DFT results

GGA-PBEsol predicts that Sr2RuAgN [No. 123] has a formation enthalpy of -0.4 eV/atom. LDA predicts that Hf2GeS4Se2 [No. 8] has a formation enthalpy of -1.1 eV/atom. r²SCAN+D3(BJ) predicts that ordered In0.5Ga0.5SbO4 [No. 2] has a formation enthalpy of -1.8 eV/atom. HSE gives Cd3Sn3S4Se2 [No. 156] (remark: doubtful: it includes the strain energy of another functional's geometry) a formation enthalpy of -0.5 eV/atom. LDA gives GaAl2N2As [No. 4] a formation enthalpy of -0.9 eV/atom. PET-OMat-S (machine-learned potential) gives AlGe3C3N [No. 6] a formation enthalpy of 0.0 eV/atom. GGA-PBEsol gives Ag2ScInBr6 [No. 146] a formation enthalpy of -1.0 eV/atom. LAK gives KYSTe [No. 160] a formation enthalpy of -1.9 eV/atom. SevenNet-l3i5 (machine-learned potential) gives TlInSe2O6F2 [No. 6] a formation enthalpy of -1.2 eV/atom. MACE-MPA-0 (machine-learned potential) gives Ag6Si [No. 12] a formation enthalpy of 0.1 eV/atom. vdW-DF-cx gives LaSc2In2Ga [I4/mmm] (remark: doubtful: it includes the strain energy of another functional's geometry) a formation enthalpy of -0.5 eV/atom. r²SCAN-L gives VNi2Zn [No. 123] a formation enthalpy of -0.2 eV/atom. optPBE-vdW gives Sn2SiGe3 [No. 156] a formation enthalpy of 0.1 eV/atom. r²SCAN gives K2InCoO4 [No. 8] a formation enthalpy of -1.4 eV/atom. HSE predicts that La2SbTe [No. 166] has a formation enthalpy of -1.7 eV/atom. LDA gives CaLaN4 [No. 5] (remark: doubtful: it includes the strain energy of another functional's geometry) a formation enthalpy of -1.0 eV/atom. PET-OMat-S (machine-learned potential) predicts that GaIn6Sb2As5 [No. 160] has a formation enthalpy of -0.2 eV/atom. PBEsol+SOC gives CsLiCuAgBr4 [No. 5] (remark: doubtful: it includes the strain energy of another functional's geometry) a formation enthalpy of -1.1 eV/atom. rVV10 predicts that Sr2AgSb [No. 166] has a formation enthalpy of -0.7 eV/atom. r²SCAN predicts that Be3ZnSeTe3 [R3m] has a formation enthalpy of -0.5 eV/atom. MACE-MPA-0 (machine-learned potential) gives VPd2Pt [No. 123] a formation enthalpy of -0.3 eV/atom. LDA gives WMo2Re [No. 123] a formation enthalpy of 0.1 eV/atom. GGA-PBEsol gives Mg3ZnAl3Ge2 [P-62m] a formation enthalpy of -0.1 eV/atom. HSE gives potassium hexafluorotantalate (KTaF6) [No. 166] (remark: doubtful: it includes the strain energy of another functional's geometry) a formation enthalpy of -3.4 eV/atom. HSE gives LaYV2O8 [No. 82] a formation enthalpy of -3.1 eV/atom. LAK gives ordered Ag2PdGa0.5Al0.5 [No. 187] (remark: doubtful: it includes the strain energy of another functional's geometry) a formation enthalpy of -0.1 eV/atom. rVV10 gives Mg4IrRhSn2 [No. 187] a formation enthalpy of -0.4 eV/atom. GGA-PBEsol predicts that LiAg4F5 [I4/m] has a formation enthalpy of -1.3 eV/atom. PET-OMAD-S (machine-learned potential) gives Zr3CN2 [No. 164] a formation enthalpy of -1.7 eV/atom. r²SCAN predicts that AlPO4 [Cmmm] has a formation enthalpy of -2.6 eV/atom. Experimentally, AlPO4 (hexagonal, P3121) has a formation enthalpy of -1734 kJ/mol (298.15 K). PET-OMAD-S (machine-learned potential) predicts that Mg3Cu2Tl [No. 123] has a formation enthalpy of -0.1 eV/atom. PET-OMAD-S (machine-learned potential) predicts that CsPbBr3 [R-3c] has a formation enthalpy of -1.4 eV/atom.